LiVCoAl (space group F-43m), +1.2% biaxial strain in the (001) plane by r2SCAN => energy relative to the unstrained structure 2.969 meV atom⁻¹, avg. in-plane stress (+ = tension) 3.337 GPa
orthorhombic titanium tungsten niobium silicide TiW2NbSi4 (space group Pmm2) by SCAN (remark: doubtful: it includes the strain energy of another functional's geometry) => formation energy from the elements -0.2 eV/atom
orthorhombic Hf3BN2 (space group Immm) by HSE06 => lowest Γ-point phonon frequency excluding acoustic modes (imaginary reported as negative) 124.2 cm^-1
monoclinic Zn6SeTe3S2 (space group C2) by LDA (remark: doubtful: it includes the strain energy of another functional's geometry) => formation energy from the elements -0.3 eV/atom
tetragonal intermetallic WPt2Ni (space group I4/mmm) by HISS => density of states within about 0.2 eV of the Fermi energy 0.404 states/eV per atom, mean Fermi speed 4.943 10⁵ m/s
orthorhombic gallium aluminum antimonide GaAlSb2 (space group Pmm2) by LDA => harmonic mean of the directional hole effective masses 0.081 m0
hexagonal intermetallic Pd2Ni3In3 (space group P-62m) by PBEsol => mean atomic volume 16 Å³ per atom
monoclinic Ge5Si3C6 (space group Cm) by r2SCAN => formation energy from the elements 0.4 eV/atom
full-Heusler TaFe2Al, (110)-plane biaxial strain: +2.4% by r2SCAN => lowest Γ-point phonon frequency excluding acoustic modes (imaginary reported as negative) 201.2 cm^-1
rhombohedral niobium dioxide (space group R3m) by r2SCAN+D3(BJ) => D_calc 5.638 g/cc, average nearest-neighbor distance ⟨dNN⟩ 2.069 Å, a-axis lattice constant 2.959 Å, cell parameter along the c axis 14.56 Å, average distance from the O site to its 3 nearest neighbors 2.069 Å; vs measured: NbO2 (tetragonal, I41/a): density = 5.9 g/cm³ (theoretical density)
Ag4O3 (space group I41/amd) by r2SCAN (remark: without LO-TO splitting) => highest optical phonon frequency at Γ 527 cm^-1
orthorhombic intermetallic CaYZn4 (space group Immm) by PBEsol => lowest Γ-point phonon frequency excluding acoustic modes (imaginary reported as negative) -48.31 cm^-1
MgYZn2In (space group I-4m2) by AM05 => mean atomic volume 20 Å³ per atom
AgSnSb (space group F-43m), +1.5% uniaxial strain along [001] by vdW-DF2 => mean atomic volume 31 Å³ per atom
orthorhombic intermetallic ZrCu2Ni2Ga (space group Imm2) by r2SCAN => calculated band gap 0.0 eV
tetragonal lithium barium arsenide LiBaAs (space group P4/nmm) by HSE06 => calculated band gap 0.8 eV